LaHgHfP3 (P21/m); r2SCAN meta-GGA; mean distance from the P site to its first shell of neighbours 2.729 Å
Sr2CP2ClBr (Cm); HSE06 hybrid DFT; mean distance from the P site to its first shell of neighbours 1.635 Å
GaAl2BP4 (Pm); r2SCAN meta-GGA; mean distance from the P site to its first shell of neighbours 2.229 Å
CaP2 (P21/m); DFT (PBEsol); mean distance from the P site to its first shell of neighbours 2.791 Å